First-principles data

Compound	Theory	Remark	E_f (q = 0) relative to bcc Mo and bcc W [eV]
Mo substituting for W in an isolated 2H-WSe2 monolayer biaxially stretched by 4%	r2SCAN+rVV10	not checked against measurements	-0.47